* Na2H2Cl3F (Pm): r2SCAN+D3(BJ)-ATM relative permittivity ε_r (electronic contribution, averaged over directions) 2.289, mean long-wavelength refractive index 1.513